When the (110) antiphase boundary in silicon carbide (space group F-43m) (after lateral sliding from ideal registry, at +3% strain along the plane normal, accounting for work done against the constant tensile load) is calculated with PBEsol on r2SCAN geometries (remark: not checked against measurements), the fault energy per unit area is 1878 mJ/m².